First-principles data

We ran DFT-r2SCAN on B2Fe2Sc [I4/mmm, no. 139] and found that its per-atom electron population of the occupied Sc(3d) states is 1.9, its normalized first moment of the occupied Sc 3d projected density of states about E_F is -2.87 eV, its per-atom electron population of the occupied Fe(3d) states is 6.7, its normalized first moment of the occupied Fe 3d projected density of states about E_F is -2.67 eV, its per-atom electron population of the occupied B(2p) states is 2.7 and its normalized first moment of the occupied B 2p projected density of states about E_F is -3.57 eV. We ran DFT-r2SCAN on Ba3Ru2TaO9 [P63/mmc] and found that its per-atom electron population of the occupied O(2p) states is 5.0 and its normalized first moment of the occupied O 2p projected density of states about E_F is -4.20 eV. We ran DFT-r2SCAN on GaO6Pd3 [Cmmm, no. 65] and found that its per-atom electron population of the occupied O(2p) states is 4.8 and its normalized first moment of the occupied O 2p projected density of states about E_F is -4.95 eV. When IrMn4Ti5 [P4/mmm, no. 123] is calculated with DFT-r2SCAN, the per-atom electron population of the occupied Ti(3d) states is 2.9, the normalized first moment of the occupied Ti 3d projected density of states about E_F is -1.89 eV, the per-atom electron population of the occupied Mn(3d) states is 5.9, the normalized first moment of the occupied Mn 3d projected density of states about E_F is -1.68 eV, the per-atom electron population of the occupied Ir(5d) states is 8.0 and the normalized first moment of the occupied Ir 5d projected density of states about E_F is -3.67 eV. We ran r²SCAN+rVV10 on BiCl7Tl4 [C2/m, no. 12] and found that its per-atom electron population of the occupied Tl(6s) states is 1.9, its occupied Tl 6s band center relative to the valence band maximum is -3.27 eV, its per-atom electron population of the occupied Tl(6p) states is 0.8, its per-atom electron population of the occupied Bi(6s) states is 2.0, its occupied Bi 6s band center relative to the valence band maximum is -9.45 eV and its per-atom electron population of the occupied Bi(6p) states is 1.8. We ran DFT-r2SCAN on Sb2ScTi2Zr [I4mm, no. 107] and found that its per-atom electron population of the occupied Sc(3d) states is 2.0, its normalized first moment of the occupied Sc 3d projected density of states about E_F is -1.77 eV, its per-atom electron population of the occupied Zr(4d) states is 3.3, its normalized first moment of the occupied Zr 4d projected density of states about E_F is -1.94 eV, its per-atom electron population of the occupied Ti(3d) states is 3.0 and its normalized first moment of the occupied Ti 3d projected density of states about E_F is -1.50 eV. We ran DFT-r2SCAN on Co2UZn20 [Fd-3m, no. 227] and found that its per-atom electron population of the occupied Zn(3d) states is 10 and its normalized first moment of the occupied Zn 3d projected density of states about E_F is -7.59 eV. We ran DFT-r2SCAN on CuHfZr4 [P4/mmm, no. 123] and found that its per-atom electron population of the occupied Hf(5d) states is 3.0, its normalized first moment of the occupied Hf 5d projected density of states about E_F is -1.50 eV, its per-atom electron population of the occupied Zr(4d) states is 3.1, its normalized first moment of the occupied Zr 4d projected density of states about E_F is -1.55 eV, its per-atom electron population of the occupied Cu(3d) states is 9.6 and its normalized first moment of the occupied Cu 3d projected density of states about E_F is -3.53 eV.